At the r2SCAN level, an In atom (bonded to 5 O; 2.67 Å from the defect) at interstitial H (charge -1; as a hydroxyl; nearest metals Zn at 2.5 Å, Zn at 2.6 Å, Zn at 2.6 Å, In at 2.7 Å and In at 2.8 Å) in In-Zn-O in the amorphous phase (In:Zn at. ratio 2:1) (remark: such values missed their lab check, which had only other elements; a learned potential made the glass; it may ionize in a larger cell; metals trap two of the electrons, and in HSE06 such forms are almost never as stable as charge +1) shows a C_Q (e²qQ/h) of ¹¹⁵In of -123 MHz and a η (EFG) of 0.60. At the LDA level, polar orthorhombic (Pca21) ZrO2 ((011) film at -1% biaxial strain, uniform polarization reversal with the polar and spacer layers swapping roles) (remark: the same calculation in r2SCAN+rVV10 missed its lab check; real films switch at far lower fields) shows a theoretical intrinsic coercivity from the steepest slope of the polarization-reversal path, forward of 10.1 MV/cm and an E$_{c}$,int from the path's maximum slope, backward direction of 10.1 MV/cm. According to PBEsol ΔSCF on r²SCAN geometries, an O atom (bonded to 4 Zr at 2.07 to 2.43 Å; 3.7 Å into the amorphous ZrO2 from the electrode's outer plane) in a stack of Pt(111)/a-ZrO$_{2}$/Pt(111) (remark: atoms' shifts narrowly missed their lab check; one small model of the interface; the oxide's binding energies are probably too high) has an O 1s BE (vs. E$_{F}$, calibrated to one measured line) of 530.21 eV. At the PBEsol ΔSCF on r²SCAN+rVV10 geometries level, a C atom (in C2H6AlO; bonded to 3 H and C) of the adsorbed product of the step O-AlEt2* + H2O → O-AlEt(OH)* + C2H6 (earlier: AlEt3 monomer binds at O-H and loses Et as C2H6) on amorphous Ta$_{2}$O$_{5}$ with a surface OH density of 4.7 nm⁻² (coverage 0.79 per nm²) (remark: its lab check passed, but had no case like this; one small patch, and a learned potential made the glass; the surface is metastable, as it has a lower form; the product may have lower forms) shows a C 1s binding energy (referenced to the vacuum level of the adsorbate-free surface, calibrated to one measured line) of 289.12 eV. According to G0W0@ωB97X-D3(BJ)//ωB97X-D3(BJ), gaseous AlH3(thf) (name: trihydrido(tetrahydrofuran)aluminium) (remark: not checked against measurements) has a vertical ionization energy from occupied level 2 (counted from the HOMO, degenerate levels as one) of 11.9 eV, a vertical ionization energy from occupied level 3 (counted from the HOMO, degenerate levels as one) of 12.7 eV, a vertical ionization energy from occupied level 4 (counted from the HOMO, degenerate levels as one) of 13.0 eV, a vertical ionization energy from occupied level 5 (counted from the HOMO, degenerate levels as one) of 13.5 eV, a vertical ionization energy from occupied level 6 (counted from the HOMO, degenerate levels as one) of 14.6 eV and a vertical ionization energy from occupied level 7 (counted from the HOMO, degenerate levels as one) of 15.3 eV. According to transition-state theory with Eckart tunneling on CCSD(T)//ωB97X-D3(BJ), the gas-phase protolysis PtH2(MeCp)(CH3) + H2 → PtH3(MeCp) + CH4 (remark: the same calculation in ωB97M-V missed its lab check on rates; part of the path wasn't followed, so the barrier may be higher; its basis overbinds saddles with such heavy atoms, so the barrier is probably too low) has a log10 of the high-pressure-limit rate constant (cm³ molecule⁻¹ s⁻¹) at 100 °C of -38.4, a log10 of the high-pressure-limit rate constant (cm³ molecule⁻¹ s⁻¹) at 200 °C of -32.8, a log10 of the high-pressure-limit rate constant (cm³ molecule⁻¹ s⁻¹) at 300 °C of -29.1 and a log10 of the high-pressure-limit rate constant (cm³ molecule⁻¹ s⁻¹) at 400 °C of -26.4. According to r²SCAN ΔSCF on r²SCAN+rVV10 geometries, a Si atom (bonded to 2 H, and to O and Al of the surface) of intact adsorbed SiH2 on Al$_{2}$O$_{3}$(0001) (α phase, clean surface) (coverage 0.73 per nm²) (remark: not checked against measurements; at best metastable, as a reacted form is lower) has a XPS chemical shift of Si 2p3/2 vs. Si bonded to 2 H in SiH$_{2}$(g) of -2.93 eV, an initial-state component of the Si 2p3/2 binding energy shift with respect to Si coordinated by 2 H atoms in gaseous SiH$_{2}$ of -0.84 eV and a final-state contribution to the Si 2p3/2 core-level shift relative to Si bonded to 2 H in gas-phase SiH$_{2}$ of -2.09 eV. At the harmonic transition-state theory on rev-vdW-DF2 level, dissociation of adsorbed H$_{2}$ into 2 adsorbed H on Rh(211) precovered with 2.2 hexafluoroacetylacetonate per nm² (1.78 nm² cell, hfac: hexafluoroacetylacetonate) (remark: this method missed its lab check on clean surfaces' barriers; the layer rearranges into a lower form than its reference; the search may have missed a lower arrangement of the layer) shows a log10 of the site-normalized backward rate constant in s⁻¹ at unit coverages, 300 °C of 8.0. According to HSE06, the Sn–Li complex ($\mathrm{Sn_{Hf}}$–$\mathrm{Li_{i}}$) in baddeleyite-type HfO$_{2}$ (charge 0, spin 1/2, about C1 symmetry, nucleus: O with 1 Li at 2.07 Å, 3 Hf at 2.17 to 2.20 Å and 1 Sn at 2.45 Å, 2.45 Å from the atom with the most spin) (remark: this charge is never the stable one) has an a$_{iso}$(¹⁷O) of -92.8 MHz, an axial component of the ¹⁷O hyperfine tensor, (A∥ − A$_{iso}$)/2 of -11.3 MHz, an electric quadrupole interaction constant eQV_zz/h of O-17 of 0.66 MHz, a quadrupole asymmetry parameter of 0.54, a net spin within the atom's Voronoi cell of 0.088 electrons and a s contribution to the site's PAW-sphere spin magnetisation of 0.010 electrons. At the HSE06 on r²SCAN+rVV10 geometries level, hafnium-doped 2H-MoS$_{2}$ (P63/mmc) at a doping level of 7.7×10²⁰ atoms/cm³ (4.17% Mo-site substitution) (bulk layered crystal, periodic array of neutral dopants, at the undoped r2SCAN+rVV10 lattice, no spin-orbit coupling) (remark: not checked against measurements) shows a conduction-band shift ΔE$_{c}$ relative to the undoped crystal, aligned at the host cores of 0.046 eV, a spectral weight retained by the conduction band edge of 95 % and a Hf contribution to the conduction band minimum of 0.3 %. At the PBE0-D3(BJ) on r²SCAN+rVV10 geometries level, the reaction Si-O + CH3OH → Si-OCH3 + H-O of one molecule with one Si-O bond in Si$_{42}$C$_{10}$O$_{64}$ model of amorphous silicon oxycarbide containing 9 at.% carbon and no hydrogen (at one 1.67 Å bond picked for a low transition state, with the attacked Si bonded to 4 O, and the leaving O to 2 Si at an angle of 158° to the bond) (remark: barely checked against measurements; the glass is a bond-switching model; probably about 0.2 eV too low, to judge by coupled cluster on molecules) shows a transition-state energy relative to the gas-phase molecule and pristine glass of -0.47 eV. At the RPBE//rev-vdW-DF2 level, atomic H adsorbed on Al-terminated Al3Ta(110) precovered with 3.6 N(CH3)2 per nm² (1.4 nm² cell) (remark: the same calculation in rev-vdW-DF2 missed its lab check on clean surfaces) shows a ΔE$_{f}$ (vs. H$_{2}$(g)) of -0.16 eV and a shift in adsorption energy vs. the clean surface (positive if weaker) of -0.31 eV.